First-principles data

[DFT-r2SCAN] La₉Ni₂Sb₃As₆ [R3̄m], spin-unpolarized: volume per atom = 28 Å³/atom
[r2SCANh] PbMgO3 [R-3]: volume per atom = 12 Å³/atom